DFT results

- YRhCuZn (F-43m), on the lattice of YRhPdZn: WC density of electronic states g(E) within roughly 0.2 eV on either side of the Fermi level 0.574 states/eV per atom, average v$_F$ 5.706 10⁵ m/s
- PSF3 (Pmn21), at 1.5 GPa: LDA theoretical band gap 4.14 eV
- CoFeS$_2$ (P-4m2), on the lattice of MnCoS2: r2SCAN+rVV10 mean nearest-neighbour (NN) spacing 2.157 Å, average Fe-site bond length (4 nearest neighbors) 2.157 Å
- ordered RuGa$_{0.5}$Al$_{0.5}$ (P4/mmm): r2SCAN ρ 9.282 g/cm3, mean nearest-neighbour (NN) spacing 2.589 Å, length of lattice vector a 2.991 Å, lattice constant c 5.975 Å, average Ru-site bond length (8 nearest neighbors) 2.589 Å
- GaCuIrMg (F-43m): MACE-MPA-0 (machine-learned potential) lowest zone-center optical phonon frequency (negative if imaginary) 94.33 cm^-1
- Al$_3$Ga$_4$InSb$_8$ (R3m): HSE06 theoretical band gap 0.76 eV
- ordered Hf$_{0.75}$Ti$_{0.25}$N (Pmmm): AM05 formation energy from the elements -2.02 eV/atom
- stannite GaZn$_2$CuSe$_4$ (I-42m): HSE06 formation energy from the elements -0.75 eV/atom
- Zn$_3$LaSi (I4mm): PET-OMat-S (machine-learned potential) stiffness matrix element C44 64.53 GPa, ν (Hill average) 0.223, isotropic aggregate V$_P$ 4.815 km s⁻¹, transverse wave speed c$_T$ in a polycrystalline solid 2.876 km s⁻¹, Debye temperature from elastic wave velocities 354.4 K
- Al$_2$GaScN$_4$ (Cmmm), at 8 GPa: PBEsol mean atomic volume 9.1 Å^3/atom
- CaPN (P2$_1$/m): PBEsol mean atomic volume 16.3 Å^3/atom
- Al$_2$BP$_2$As (P3m1), -0.5% biaxial strain in the (10-10) plane: HSE06 theoretical min. direct gap 2.066 eV
- PdV$_3$Ti$_2$ (R-3m): HSE06 (remark: without LO-TO splitting) highest optical phonon frequency at Γ 368 cm^-1
- SnAu$_2$Sc (I4/mmm): PBEsol stiffness matrix element C44 43.28 GPa, free-carrier plasma energy averaged over all directions 6.142 eV, ħω_p,ab 6.141 eV, free-carrier plasma energy in the c direction 6.144 eV, ⟨ρλ⟩ (orientational average) 11.73 10⁻¹⁶ Ω m², ρλ figure of merit for basal-plane transport 11.69 10⁻¹⁶ Ω m²
- YMgNO (Pmc2$_1$): MACE-MPA-0 (machine-learned potential) incompressibility 117 GPa
- ZnSiN$_2$ (I-42d), +1% biaxial strain in the (001) plane: DD-r2SCANH theoretical min. direct gap 5.316 eV